Simulation summary

Compound, System, Method, Remark, Chain tilt angle from the surface normal [°]
bare AlN(10-10), "ordered monolayer of the amine C18H39N (R-NH2 → RNH2*, R = octadecyl), 3.24 molecules per nm², 1 per cell", rev-vdW-DF2, "this kind of calculation missed its lab check; such tilts were far too large; protons moved, so the layer isn't quite the equation's product", 54
bare (10-10) surface of GaN, "ordered monolayer of the thiol C11H24OS (R-SH → RS* + H*, R = 11-hydroxyundecyl, H* on a surface anion), 1-molecule cell, 3.04 molecules/nm²", rev-vdW-DF2, this kind of calculation missed its lab check; such tilts were far too large, 58
(111) face of bare aluminum, "ordered monolayer of the amine C10H6F17N (R-NH2 → RNH2*, R = 1H,1H,2H,2H-perfluorodecyl), 1-molecule cell, 2.9 molecules/nm²", rev-vdW-DF2, this kind of calculation missed its lab check; such tilts were far too large, 49
"bare tetragonal SrTiO3(001), SrO-ended", "ordered monolayer of the phosphonic acid C10H6F17O3P (R-PO(OH)2 → RPO3H* + H*, R = 1H,1H,2H,2H-perfluorodecyl, H* on a surface anion), 1-molecule cell, 3.3 molecules/nm²", rev-vdW-DF2, "this kind of calculation missed its lab check; such tilts were far too large; protons moved, so the layer isn't quite the equation's product; includes a rearrangement of the surface", 32